At the r²SCAN+rVV10 level, perovskite-phase CaTiO₃ with La occupying 1 of the Ca sites and N occupying 1 of the O sites in 8 formula units (stress-free P1 cell, most stable ordering found, pseudocubic frame with a ≤ b ≤ c) (remark: not checked against measurements; the perovskite cell's tilts and polarity may come from its cation order) shows an average bond angle at the anions bridging octahedra of 155.2 ° and a maximum absolute deviation of the lattice angles α, β, γ from 90° of 0.7 °.